Calculated properties

We ran DD-RSH-CAM on F on O's site in MgO (Fm-3m) and found that its nearest-neighbour F–Mg distance, charge state +1 is 2.21 Å, its distance of the F atom from the lattice site, charge +1 is 0.01 Å, its nearest-neighbour F–Mg distance, charge state -1 is 1.86 Å and its distance of the F atom from the lattice site, charge -1 is 0.89 Å.